First-principles data

Within MACE-MPA-0+D3(BJ) (machine-learned potential), CdI2-type SiS2 (-1.5% biaxial strain in the (0001) plane) is found to have a lowest Γ-point phonon frequency excluding acoustic modes (imaginary reported as negative) of 235.4 cm-1.

Within rVV10, SnSeTe [P-3m1] (+3% biaxial strain in the (0001) plane, other dimensions held) is found to have an average nearest-neighbour interatomic distance of 3.042 Å, a shortest Se–neighbor distance in the first coordination shell of 2.981 Å and a d_max from Se to its first coordination shell of 3.371 Å.

Within rSCAN, ordered Zn0.25Hg0.75S [R3m] is found to have a computed minimum direct band gap of 0.201 eV.

Sc3LiAl2 [P4/mmm] was studied in HISS (remark: without LO-TO splitting), where its top zone-centre optical mode equals 358 cm-1.

Within LDA, Ti6PdCd [Pm-3] is found to have a computed E_g of 0.0 eV.

Ba2N2H [C2/c] was studied in BEEF-vdW, where its formation energy equals -0.6 eV per atom.

Sc3Ti3In2 [Amm2] was studied in PBEsol, where its density equals 5.341 g cm⁻³, its average nearest-neighbour interatomic distance equals 2.944 Å, its lattice parameter a equals 4.896 Å, its unit cell dimension b equals 6.066 Å, its c-axis lattice parameter equals 10.64 Å and its mean distance between the scandium site and the 12 closest atoms equals 3.045 Å.

Cd3HgSTe3 [P3m1] (-1.5% uniaxial strain along [11-20]) was studied in r2SCAN (remark: without LO-TO splitting), where its top zone-centre optical mode equals 265 cm-1.

Ag2HgCl2Br2 [C2] (+1.12% shear strain between [001] and [010]) was studied in r2SCAN, where its computed minimum direct band gap equals 1.602 eV.

Within PET-MAD-S 1.6+D3(BJ) (machine-learned potential), CsNaMg2P2 [P4mm] (remark: without LO-TO splitting) is found to have a top zone-centre optical mode of 355 cm-1.

LaCuGaAl2 [Imm2] (on the lattice of LaPdGaAl2) was studied in r2SCAN, where its average nearest-neighbour interatomic distance equals 2.636 Å and its mean distance between the copper site and the 5 closest atoms equals 2.495 Å.

Within r2SCAN+D3(BJ), ZnCdAl4O8 [C2/m] (remark: doubtful) is found to have a reciprocal of the direction-averaged inverse hole effective mass of 1.679 m_e.

Experimentally, unstrained BeO (bromellite, P63mc) has a highest zone-centre phonon of 1097 cm⁻¹ (Raman). beta-BeO (+1.5% uniaxial strain along [100]) was studied in PBEsol (remark: without LO-TO splitting), where its top zone-centre optical mode equals 965 cm-1.

RaInO6I [P312] was studied in r2SCAN (remark: doubtful), where its reciprocal of the direction-averaged inverse hole effective mass equals 2.845 m_e.

YNi2Ga [R-3m] was studied in BLYP, where its N(E) within ~0.2 eV of E_F equals 0.615 states/eV per atom and its average Fermi velocity equals 4.908 10⁵ m/s.

ordered PtSe0.5S0.5 [Fmmm] (-0.75% uniaxial strain along [100]) was studied in HSE06, where its volume equals 20 Å³/atom.